With rev-vdW-DF2, we obtain for CHCHCCHCHC* → CHCCHCHC* + CH* on Pt(111) (remark: this method missed its lab check) a transition-state energy relative to the adsorbed reactant of 1.01 eV. Calculations on the decomposition of surface-bound MoCl₄ to surface-bound MoCl₃ and Cl on Mo(110) with 10.7 coadsorbed NH per nm² (surface cell area 1.12 nm²) with harmonic transition-state theory on r2SCAN+rVV10//rev-vdW-DF2 (remark: the same calculation in rev-vdW-DF2 missed its lab check on clean surfaces' barriers; an adsorbed state may be short-lived; may be too fast, as any rise to the separated fragments isn't counted) yield a base-10 logarithm of the forward reaction rate constant in s⁻¹ at 200 °C of 12.5, a base-10 logarithm of the forward reaction rate constant in s⁻¹ at 300 °C of 12.5 and a base-10 logarithm of the forward reaction rate constant in s⁻¹ at 400 °C of 12.5. Calculations on Ga segregant at the O-terminated Cu(111)/SiO₂(0001) coincidence interface (SiO₂ as α-quartz) (solute occupying the most compressed Cu site, one per 0.66 nm², surface cells matched 4:1, rotated by 0°, SiO₂ strained 2.8% and 2.8%) with r²SCAN (remark: not checked against measurements; an idealized interface, with no sites tried inside the SiO2) yield a solute segregation energy, referenced to a substitutional site in bulk Cu (negative values favour segregation) of 0.07 eV. With LAK on r2SCAN geometries, we obtain for a Ga atom (bonded to 4 O; 3.11 Å from the defect) at interstitial H (charge +1; as a hydroxyl; nearest metals Ga at 2.4 Å, In at 2.6 Å, In at 2.7 Å, In at 2.9 Å and Ga at 3.1 Å) in amorphous In-Ga oxide (In:Ga = 1:2) (remark: such values missed their lab check; a learned potential made the glass) a ⁷¹Ga quadrupolar coupling constant C_Q of -24.2 MHz. With BEEF-vdW on rev-vdW-DF2 geometries, we obtain for an ordered monolayer of the phosphonic acid C12H27O3P (R-PO(OH)2 → RPO3H* + ½ H2, R = dodecyl) on bare (111)-oriented nickel surface (remark: this kind of calculation missed its lab check) a packing density with the lowest energy per molecule among 3.21, 3.85 and 4.81 of 4.81 molecules/nm². Calculations on a 4-layer stack of MoSi2N4 in AbBcBbA BcCaCcB CaAbAaC BcCaCcB stacking (stacking order: bottom → top, anions: uppercase) with r2SCAN+rVV10 (remark: not checked against measurements) yield a valence band maximum at the Γ point with respect to the top-surface vacuum level of -5.323 eV, a proportion of the valence-band-edge state localised in layer 1 from the bottom of 89 %, a proportion of the valence-band-edge state localised in layer 2 from the bottom of 11 %, a proportion of the valence-band-edge state localised in layer 3 from the bottom of 0.00 %, a proportion of the valence-band-edge state localised in layer 4 from the bottom of 0.00 % and a K-point conduction-band minimum (CBM) measured from the upper-surface vacuum level of -3.692 eV. With optB88-vdW on rev-vdW-DF2 geometries, we obtain for an ordered monolayer of the amine C6H7N (R-NH2 → RNH2*, R = phenyl) on bare (110)-oriented copper surface (3.19 molecules/nm², 2 per cell) (remark: not checked against measurements; noisy by about 0.05 eV) a work function of the unfunctionalized surface of 4.76 eV. Calculations on TS1 of aqueous Zn-Te oxidation by H₂O₂ in the ZnTe cluster model Zn(OH)(H₂O)₂-TeH (3 further explicit waters, etchant at 1 mol/L, multistep oxidation; at this point: Zn-O forms and H transfer) with ωB97M-V/SMD//B3LYP-D4 yield a Zn(central)–Te(leaving) Wiberg index of 0.42, an IAO partial charge of the central Zn of 1.43 e, an IAO-derived partial atomic charge on the Te being displaced of -0.59 e and a Zn-O WBO (bond being formed) of 0.05. Calculations on an O atom (bonded to 1 In and 3 Zn; 3.03 Å from the defect) at an O vacancy with one H 3.6 Å away (charge -1; as H on metal; the missing O was bonded to 2 In and 1 Zn; the metals nearest to the vacant site are Zn at 1.4 Å, Ga at 1.5 Å, In at 2.4 Å, Zn at 2.9 Å and Zn at 3.5 Å) in non-crystalline InGaZnO₄ formed by cooling at 3 kelvin per picosecond with r²SCAN (remark: not checked against measurements; a learned potential made the glass; metals trap two of the electrons, and in HSE06 such forms are almost never as stable as charge +1; without the cell's charged background, about 0.2 eV higher per unit of positive charge; with the core hole its sign may differ) yield a ΔE_B(O 1s, initial state) with respect to the pristine-film O average of -0.14 eV and an initial-state O 1s core-level shift (CLS) from the same atom's binding energy in the pristine structure of 0.15 eV. Calculations on the band of the symmetric Zr-O stretch of OH bonded to Hf and two Zr (one mode per cell) at the reacting site after the step O-H* + HfCl4 → O-HfCl3* + HCl on hydroxylated (001) surface of monoclinic ZrO₂ with 7.5 bridging OH groups per nm² (cell area 1.1 nm²) with PBEsol (remark: the product may have lower forms) yield an average length of the stretching bonds of 2.264 angstrom. Calculations on the aqueous cleavage of the Si-N bond of Si(OSiH3)(NH2)2-NHSiH3 (a cluster model of silicon oxynitride) by HO2⁻ (keeping its O-O bond) (explicit solvation by 3 further H2O, 1 mol dm⁻³ etchant, by an associative mechanism) with B3LYP-D4/C-PCM (remark: this method missed its lab check; ωB97M-V's Si-N barriers are far below those from measured etch rates) yield a free energy difference at 25 °C between the two points that fix the ωB97M-V barrier (upper minus lower) of 52.2 kJ mol⁻¹. With r2SCAN ΔSCF, we obtain for Li at an interstitial site adjacent to substitutional Mg on the Ga site in wurtzite GaN (P6₃mc, No. 186) (charge 0, atom: Mg with 4 N at 1.96 to 2.11 Å and 1 Li at 2.30 Å, part of the defect) (remark: such values missed their lab check, which had only other elements; the frozen core may make Mg's shifts 10 to 20% too large) a Mg 2p BE shift referenced to the magnesium-on-gallium defect with charge -1 of 0.65 eV, a Mg 2p BE shift due to initial-state effects, relative to the Mg-on-Ga defect at q = -1 of 0.71 eV and a final-state contribution to the Mg 2p core-level shift relative to Mg on the Ga site in charge state -1 of -0.06 eV. With harmonic transition-state theory on r2SCAN+rVV10//rev-vdW-DF2, we obtain for the reaction I2* → 2 I* on Si-terminated MnP-type RhSi(011) (axes b < a < c) precovered with 8.8 Cl per nm² (surface cell area 1.58 nm²) (remark: the same calculation in rev-vdW-DF2 missed its lab check on clean surfaces' barriers; the saddle has no imaginary mode on a rigid slab; any barrier to entering the layer is left out) a common logarithm of the reaction probability per surface collision from the gas phase at 300 °C, layer blocking not included of -2.8. With r2SCAN with semicore states, we obtain for an O atom (bonded to 4 In at 2.09 to 2.29 Å) (the higher in coupling of 2 such) in amorphous In-Ga-Zn-O (In:Ga:Zn = 5:1:3) (quenched structure 6, no defects) (remark: such values missed their lab check; a learned potential made the glass) a NQCC C_Q for ¹⁷O of 2.34 MHz. With PBE0-D3(BJ)//ωB97X-D3(BJ), we obtain for the gas-phase dissociative electron attachment e⁻ + Nb(iPr)Cl4 → Nb(iPr)Cl3 + Cl⁻ (remark: not checked against measurements) an E_th (thermochemical, 0 K) of -0.38 eV. With B2GP-PLYP-D3(BJ)//ωB97X-D3(BJ), we obtain for the gas-phase dissociation Zr(tBu)(OMe)3 → Zr(OMe)3 + tBu (remark: not checked against measurements) a bond dissociation energy (BDE) at 0 K of 2.66 eV. With HSE06, we obtain for substitutional Sc on the Hf site adjacent to substitutional N on the O site in HfZrO₄ (Pc, No. 7) (polar orthorhombic phase, Hf and Zr in alternate (001) planes, charge +1, spin 1/2, on the O site with 2 Hf and 1 Zr at a mean 2.11 Å, about C1 symmetry, nucleus: O with 2 Zr at 2.04 to 2.15 Å and 1 Hf at 2.09 Å, 2.58 Å from the atom with the most spin) a p contribution to the site's PAW-sphere spin magnetisation of 0.024 electrons. Calculations on an Al-site vacancy adjacent to substitutional Ca on the Al site in wurtzite AlN (P6₃mc, No. 186) (total magnetization (μB): 2 for q = -2, 1 for q = -3, metastable minimum for q = -2) with HISS (remark: the pair isn't bound at some charges; from an extrapolated curve; such barriers missed their lab check, and real ones can be far lower) yield a classical electron-capture energy barrier from the crossing of the configuration-coordinate curves, initial charge -2 of 1.95 eV and a ΔE_b for hole capture, q = -3 (classical, from potential energy curves along the configuration coordinate) of 1.75 eV. Calculations on substitutional vanadium on the Y site in bixbyite Y₂O₃ (S = 3/2 center of charge -1 and roughly S₆ symmetry, on the Y site coordinated by 6 O at 2.28 Å on average) with DD-PBE0 on HSE06 geometries yield a total net spin on oxygen atoms of 0.21 electrons, a total net spin on vanadium atoms of 2.77 electrons and a total net spin on yttrium atoms of 0.02 electrons. Calculations on the gas-phase protolysis Sc(Me-amd)3 + N2H4 → Sc(Me-amd)2(NH2NH) + HMe-amd (HMe-amd: N,N'-dimethylacetamidine, Me-amd: N,N'-dimethylacetamidinate) with transition-state theory with Eckart tunneling on ωB97M-V//ωB97X-D3(BJ) (remark: this method missed its lab check on rates; overstated, as the saddle lies below the reactants) yield a decadic logarithm of the reaction rate constant in cm³ per molecule per second at 100 °C in the high-pressure limit of -14.9, a decadic logarithm of the reaction rate constant in cm³ per molecule per second at 200 °C in the high-pressure limit of -13.4, a decadic logarithm of the reaction rate constant in cm³ per molecule per second at 300 °C in the high-pressure limit of -13.5 and a decadic logarithm of the reaction rate constant in cm³ per molecule per second at 400 °C in the high-pressure limit of -13.7. Calculations on an O atom (in C11H10Co2O5; bonded to C, and to Ti of the surface; O-C 1.21 Å, O-surface Ti 2.08 Å) of the adsorbed product of the step CCTBA → CO* + C11H10Co2O5* (CCTBA dissociates at its Co-C bond) on pristine TiN(100) (0.86 nm⁻² coverage) with RPBE ΔSCF on r2SCAN+rVV10 geometries (remark: not checked against measurements; the product may have lower forms) yield a ΔE_B(O 1s) + Φ(adsorbate-free surface), relative to gaseous Co2(CO)6(HC≡CtBu), O bonded to C of -4.46 eV. Calculations on the band of the bend of GeH bonded to three Ge (2 modes per cell) beside the reacting site before the step AsH3(g) → AsH2* + H* (at two bonded surface atoms (bare Ge and bare Ge)) on otherwise H-covered Ge(110) (1.4 nm² cell) with PBEsol (remark: not checked against measurements) yield an I_IR per cell (E ⊥ surface) of 1.2 km/mol. With HISS, we obtain for Ge dangling-bond defect of the Ge_2O≡Ge type near the interface of HfO₂ on Ge(001) (0.4 Å into the Ge from interface 2, the lower (001) face of Ge against HfO2, total charge 0, reaction: Ge• + H2O → Ge-OH + H) (remark: one path at one site in one model; the released atom ends up bonded, not free; may include a change elsewhere in the stack; not checked against measurements) a final-state energy, E_FS, with the bare neutral dangling bond and H₂O in the gas phase as the energy zero of 0.49 eV. Calculations on the reaction N-Ta(NH2)(NMe2)3* + NH3 → N-Ta(NH2)2(NMe2)2* + HNMe2 (co-reactant's ligand exchange; following N-H* + Ta(NMe2)5 → N-Ta(NMe2)4* + HNMe2 and then N-Ta(NMe2)4* + NH3 → N-Ta(NH2)(NMe2)3* + HNMe2; the grafted Ta is bonded to one NH of the surface) on β-Si3N4(0001) with 6.0 NH2 and 6.0 NH per nm² (1.50 nm² cell) with HSE06-D3(BJ)//r2SCAN+rVV10 yield a theoretical thin-slab band gap including surface states before the reaction of 4.11 eV, a pre-reaction HOMO level of the slab relative to E_vac of -4.93 eV, a vacuum-referenced LUMO level of the slab prior to the reaction of -0.82 eV, a theoretical E_gap (thin slab, incl. surface states, TS) of 4.20 eV, a theoretical thin-slab band gap including surface states after the reaction and removal of any gaseous product of 4.16 eV and a highest occupied orbital energy E_HOMO of the reacted slab (vacuum level at zero, any gaseous product desorbed) of -5.07 eV. With HSE06 on r2SCAN+rVV10 geometries, we obtain for polar orthorhombic (Pca2_1) Hf₀.₅Zr₀.₅O₂, Si on 3.12% of cation sites, uncompensated O vacancies on 3.12% of O sites (stress-free, single Zr₁₆Hf₁₅SiO₆₂ special quasirandom structure, collective polarization reversal through the nonpolar tetragonal intermediate) a theoretical E_g (at the transition state) of 2.6 eV. Calculations on a substitutional Cd impurity in diamond cubic Si (Fd3̄m, No. 227) (M_tot = 2 μ_B at q = 0, M_tot = 1 μ_B at q = -1) with HSE06 (remark: the spin is unsure; such values missed their lab check) yield an emission linewidth at 0 K for hole capture by the -1 charge state of 0.10 eV. With r2SCAN ΔSCF on r2SCAN+rVV10 geometries, we obtain for a B atom (in BCl2; bonded to 2 Cl, and to 2 O of the surface) of the adsorbed product of the step O-H* + BCl3 → O-BCl2* + HCl on wurtzite ZnO(101̄0) hydroxylated to 3.0 terminal and 3.0 bridging OH plus 3.0 adsorbed H₂O per nm² (0.75 nm⁻² coverage) (remark: not checked against measurements; the product may have lower forms) a B 1s binding energy shift relative to B bonded to 3 Cl in gas-phase BCl₃ of -2.34 eV, an initial-state B 1s chemical shift referenced to B bonded to 3 Cl atoms in the free BCl₃ molecule of -1.09 eV and a B 1s core-level shift minus its initial-state part, relative to B bonded to 3 Cl in gas-phase BCl₃ of -1.25 eV. With HISS, we obtain for an O vacancy with added H near the Al₂O₃/As-terminated In₀.₅Ga₀.₅As(001) interface (1.8 Å inside the amorphous Al₂O₃ layer from interface 1, the top As-terminated (001) In₀.₅Ga₀.₅As face) (remark: one site in one model; one charge is only metastable; the glass itself may hold the carrier; the same calculation in HSE06 missed its lab check) a thermodynamic charge-state transition energy (+1/0) from the valence band top of In₀.₅Ga₀.₅As of 0.85 eV. Calculations on a C atom (bonded to 3 H and Al; C-Al 1.94 Å) of intact adsorbed AlMe3 on non-crystalline HfO₂ carrying 6.7 fluorine atoms per nm² of surface (0.84 nm⁻² coverage) with HSE06 ΔSCF on r2SCAN+rVV10 geometries (remark: not checked against measurements; one small patch, and a learned potential made the glass; the surface is metastable, as it has a lower form) yield a C 1s binding energy shift relative to C bonded to 3 H and Al in gas-phase trimethylaluminum of -1.15 eV. With HSE06 on r2SCAN geometries, we obtain for Mg-substituted BP (F-43m, B-site dopant fraction 6.25%, dopant concentration 2.7×10²¹ cm⁻³) (neutral dopants arranged periodically, fixed undoped r2SCAN cell, without spin-orbit interaction) (remark: not checked against measurements; its carriers are neither clearly free nor bound; the valence band edge is ill-defined) a theoretical mean height above the valence band edge of the impurity band in the forbidden gap of 0.11 eV, a theoretical lower edge of the impurity band (IB) in the bandgap relative to E_V of -0.34 eV, a theoretical upper edge of the in-gap impurity band relative to the VBM of 0.65 eV, an occupancy of the in-gap impurity band of 57 %, a weight of the in-gap impurity states on the Mg site of 5 % and a projection of the in-gap impurity band onto the atoms adjacent to Mg of 37 %. With G0W0@r2SCAN + r2SCAN+rVV10 relaxation energies, we obtain for I on Sb's site in GaAlSb2 (P-4m2) (an ordered alloy) (remark: spin-orbit coupling matters here, and is left out; not converged with the cell's size; not checked against measurements) a (0/2+) charge transition level above the VBM of 0.93 eV. With harmonic transition-state theory on rev-vdW-DF2, we obtain for the reaction Si2H6* → SiH3SiH2* + H* on Si-terminated tetragonal MoSi2(112) precovered with 4.0 PF3 per nm² (1.24 nm² cell) (remark: this method missed its lab check on clean surfaces' barriers; the surface itself rearranges; the layer rearranges into a lower form than its reference; an adsorbed state may be short-lived; the layer has a lower arrangement that the search missed; counts from the reactant's rearranged layer; the top may be too high, as its layer is in a higher form than the reactant's; the search may have missed a lower arrangement of the layer) a base-10 logarithm of the forward reaction rate constant in s⁻¹ at 200 °C of 6.9, a base-10 logarithm of the forward reaction rate constant in s⁻¹ at 300 °C of 7.7 and a base-10 logarithm of the forward reaction rate constant in s⁻¹ at 400 °C of 8.3.